Computed values

[a learned potential, which relaxed it where DFT didn't] cubic KTl2 intermetallic (Fd-3m): volume after relaxation with a machine-learning potential only = 31.80 A^3/atom, MLFF formation energy at the MLFF-optimized geometry = -0.108 eV atom⁻¹, energy above hull after MLIP-only relaxation = 47 meV/atom
[a learned potential, which relaxed it where DFT didn't] hexagonal technetium phosphide TcP (P-6m2): volume after relaxation with a machine-learning potential only = 13.78 A^3/atom, MLFF formation energy at the MLFF-optimized geometry = -0.494 eV atom⁻¹, energy above hull after MLIP-only relaxation = 117 meV/atom
[a learned potential, which relaxed it where DFT didn't] hexagonal Zr2Sn intermetallic (P63/mmc): volume after relaxation with a machine-learning potential only = 21.57 A^3/atom, MLFF formation energy at the MLFF-optimized geometry = -0.563 eV atom⁻¹, energy above hull after MLIP-only relaxation = 35 meV/atom
[the learned potential PET-MAD, at its own relaxed structure and not DFT's] hexagonal As3Pt3Rh4Sb (P-6m2): volume after relaxation with a machine-learning potential only = 15.92 A^3/atom, MLFF formation energy at the MLFF-optimized geometry = -0.294 eV atom⁻¹, energy above hull after MLIP-only relaxation = 149 meV/atom
[the learned potential PET-MAD, at its own relaxed structure and not DFT's] monoclinic barium copper oxide BaCu2O2 (C2/m): volume after relaxation with a machine-learning potential only = 17.72 A^3/atom, MLFF formation energy at the MLFF-optimized geometry = -1.458 eV atom⁻¹, energy above hull after MLIP-only relaxation = 49 meV/atom
[a learned potential, which relaxed it where DFT didn't] hexagonal scandium iridium tin phosphide Sc3Ir3SnP2 (P-62m): volume after relaxation with a machine-learning potential only = 16.17 A^3/atom, MLFF formation energy at the MLFF-optimized geometry = -1.123 eV atom⁻¹, energy above hull after MLIP-only relaxation = 3 meV/atom
[a learned potential, which relaxed it where DFT didn't] orthorhombic calcium indium nitride CaIn6N (Pmmn): volume after relaxation with a machine-learning potential only = 22.84 A^3/atom, MLFF formation energy at the MLFF-optimized geometry = -0.199 eV atom⁻¹, energy above hull after MLIP-only relaxation = 50 meV/atom
[a learned potential, which relaxed it where DFT didn't] orthorhombic Li4Ca3Sn4 intermetallic (Immm): volume after relaxation with a machine-learning potential only = 23.94 A^3/atom, MLFF formation energy at the MLFF-optimized geometry = -0.524 eV atom⁻¹, energy above hull after MLIP-only relaxation = 60 meV/atom
[a learned potential, which relaxed it where DFT didn't] SrTe2I (Cmcm): volume after relaxation with a machine-learning potential only = 33.20 A^3/atom, MLFF formation energy at the MLFF-optimized geometry = -1.211 eV atom⁻¹, energy above hull after MLIP-only relaxation = 34 meV/atom
[a learned potential, which relaxed it where DFT didn't] trigonal Zr5Os intermetallic (P-3m1): volume after relaxation with a machine-learning potential only = 20.40 A^3/atom, MLFF formation energy at the MLFF-optimized geometry = -0.090 eV atom⁻¹, energy above hull after MLIP-only relaxation = 107 meV/atom
[a learned potential, which relaxed it where DFT didn't] orthorhombic TaRhZn intermetallic (Cmcm): volume after relaxation with a machine-learning potential only = 15.33 A^3/atom, MLFF formation energy at the MLFF-optimized geometry = -0.377 eV atom⁻¹, energy above hull after MLIP-only relaxation = 84 meV/atom
[a learned potential, which relaxed it where DFT didn't] tetragonal FISrTe (P4/nmm): volume after relaxation with a machine-learning potential only = 28.56 A^3/atom, MLFF formation energy at the MLFF-optimized geometry = -2.321 eV atom⁻¹, energy above hull after MLIP-only relaxation = 50 meV/atom
[a learned potential, which relaxed it where DFT didn't] orthorhombic molybdenum technetium cobalt germanide Mo2Tc4CoGe (Pmmm): volume after relaxation with a machine-learning potential only = 14.00 A^3/atom, MLFF formation energy at the MLFF-optimized geometry = 0.024 eV atom⁻¹, energy above hull after MLIP-only relaxation = 105 meV/atom
[a learned potential, which relaxed it where DFT didn't] Sc2Nb4GaSi3 (Amm2): volume after relaxation with a machine-learning potential only = 16.70 A^3/atom, MLFF formation energy at the MLFF-optimized geometry = -0.628 eV atom⁻¹, energy above hull after MLIP-only relaxation = 92 meV/atom
[a learned potential, which relaxed it where DFT didn't] tetragonal rubidium platinum phosphide RbPt4P3 (P4/mmm): volume after relaxation with a machine-learning potential only = 18.98 A^3/atom, MLFF formation energy at the MLFF-optimized geometry = -0.346 eV atom⁻¹, energy above hull after MLIP-only relaxation = 171 meV/atom
[a learned potential, which relaxed it where DFT didn't] rhombohedral molybdenum cobalt phosphide Mo2CoP3 (R-3m): volume after relaxation with a machine-learning potential only = 13.58 A^3/atom, MLFF formation energy at the MLFF-optimized geometry = -0.493 eV atom⁻¹, energy above hull after MLIP-only relaxation = 160 meV/atom